Computed values

We ran revPBE+D3(BJ) on a sheet of Bi2Br2ClI3 (remark: doubtful: it includes the strain energy of another functional's geometry) and found that its mixing energy relative to isostructural Bi₂Br₃I₃ and Bi₂Cl₃I₃ sheets is 0.264 meV per atom.